- monoclinic Zr2N2O (space group P21/m, No. 11), neutral vacant Zr site (4-fold site), cell size N_atoms = 40: PBE mean outward NN displacement Δr around the defect 0.100 Å, largest displacement of a host atom 0.331 Å
- rhombohedral Sc2O3 (space group R-3c, No. 167), Sn replacing Sc, Sn doping level: 25%: PBEsol a 5.430 Å, mean dopant–neighbour distance over the 6 closest atoms 2.252 Å, relative change in volume per atom 4.516 %
- trigonal Na3As2PH18 (space group P-3m1, No. 164): PET-OMat-S (machine-learned potential) E_form 0.2 eV per atom
- (100)-oriented monoclinic Ni2Co2Fe surface (space group C2/m, No. 12), 7.1 Å thick film: PBE (remark: doubtful: it includes the strain energy of another functional's geometry) surface energy γ 2.8 J/m2